Simulation summary

Within transition-state theory on RPBE//r²SCAN+rVV10, the etch step (*O)3TiF + HF(g) → (*O)2TiF2···*OH (HF adding across the Ti-O back bond; Ti in place of the reacting Si atom) on hydroxylated α-cristobalite SiO2(101) (4.9 OH/nm², single silanols) (1.63 nm² cell) (remark: r2SCAN+rVV10 missed its lab check on barriers) is found to have a log10(r/s⁻¹) for barrier crossing per vacant site from the gas at 1 Torr and 25 °C of -2.4, a log10(r/s⁻¹) for barrier crossing per vacant site from the gas at 1 Torr and 250 °C of -0.3 and a log10(r/s⁻¹) for barrier crossing per vacant site from the gas at 1 Torr and 600 °C of 0.9. Within transition-state theory on HSE06-D3(BJ)//r²SCAN+rVV10, the reaction SiCl4(g) → SiCl3* + Cl* (dissociative adsorption) at two bonded surface atoms (bare Si and bare Si) on otherwise H-saturated Si(110) (1.25 nm² cell) (remark: r2SCAN+rVV10 missed its lab check on barriers) is found to have a log10(rate/s⁻¹) per free site from the gas at 1 Torr, 400 °C of 1.9, a log10(rate/s⁻¹) per free site from the gas at 1 Torr, 600 °C of 1.9, a log10(rate/s⁻¹) per free site from the gas at 1 Torr, 800 °C of 1.8, a log10(rate/s⁻¹) per free site from the gas at 1 Torr, 1000 °C of 1.9, a log10 of the surface reaction rate constant in s⁻¹, starting from the adsorbed state, at 400 °C of 9.1 and a log10 of the surface reaction rate constant in s⁻¹, starting from the adsorbed state, at 600 °C of 9.7.